Computed values

Task: estimate the DFT-r2SCAN result for EuCoIrAs₂ (space group I4̄m2).
Answer: ρ 9.87 g/cc, formation energy ΔE_cp relative to the most competing phases 60 meV per atom, energy of cohesion 4.63 eV per atom and density of states at the Fermi level 0.57 per eV per atom

Task: estimate the DFT-r2SCAN result for CaRu₂GeSi (space group P4/nmm).
Answer: ρ 6.54 g/cc, formation energy ΔE_cp relative to the most competing phases -1 meV per atom, energy of cohesion 5.32 eV per atom and density of states at the Fermi level 0.39 per eV per atom

Q: What does DFT-r2SCAN give for CoAlSi (space group P4mm)?
A: The ρ is 4.72 g/cc, the formation energy ΔE_cp relative to the most competing phases is 94 meV per atom, the energy of cohesion is 4.67 eV per atom and the density of states at the Fermi level is 0.29 per eV per atom.

Task: estimate the DFT-PBEsol result for Co₈TiS₈ (space group Fm3̄m).
Answer: ρ 5.37 g/cc and density of states at the Fermi level 0.85 per eV per atom

Task: estimate the DFT-r2SCAN result for Ba5PdZn4 (space group P-1).
Answer: ρ 5.09 g/cc, energy of cohesion 2.28 eV per atom and density of states at the Fermi level 0.801 per eV per atom

Q: What does DFT-r2SCAN give for K₂Mn₂O₃ (space group P2₁/c)?
A: The ρ is 3.60 g/cc, the formation energy ΔE_cp relative to the most competing phases is 24 meV per atom and the energy of cohesion is 4.10 eV per atom.

Task: estimate the DFT-r2SCAN result for LaMnGa₃ (space group I4mm).
Answer: ρ 6.59 g/cc, formation energy ΔE_cp relative to the most competing phases 98 meV per atom, energy of cohesion 3.62 eV per atom and density of states at the Fermi level 0.41 per eV per atom

Q: What does DFT-PBE give for A-site-ordered perovskite LaMn₃Cr₄O₁₂?
A: The ρ is 5.71 g/cc, the formation energy ΔE_cp relative to the most competing phases is 11 meV per atom and the energy of cohesion is 5.56 eV per atom.

Task: estimate the r²SCAN+D4 result for BiSb3Te6 (space group R3m).
Answer: ρ 6.60 g/cc and formation energy ΔE_cp relative to the most competing phases -2 meV per atom

Q: What does r²SCAN+rVV10 give for SOF4 (space group C2/c)?
A: The ρ is 3.21 g/cc, the formation energy ΔE_cp relative to the most competing phases is 236 meV per atom and the energy of cohesion is 3.18 eV per atom.

Q: What does DFT-r2SCAN give for Ba₂MgN₂ (space group Ibam)?
A: The ρ is 5.58 g/cc and the energy of cohesion is 3.66 eV per atom.

Q: What does DFT-r2SCAN give for CsMn₂FeSe₄ (space group P2)?
A: The ρ is 3.93 g/cc, the formation energy ΔE_cp relative to the most competing phases is -7 meV per atom and the energy of cohesion is 3.71 eV per atom.